DFT results

the gas-phase reaction Ru(C2H5)Cp(CO)2 + cyclo[OSiH2OSiH2OSiH2OSiH2] → Ru(OSiH2OSiH2OSiH2OSiH2CH2CH3)Cp(CO)2, second reactant: a molecular model of a siloxane ring of four Si; surface modeled: silica by ωB97X-D3(BJ) -> zero-point contribution to the activation enthalpy (from separated reactants, singlet path) -1.0 kJ/mol